DFT results

With PBE+D3(BJ), we obtain for NbMoSe2Te2 (space group P-6m2) a bulk modulus B of 55 GPa.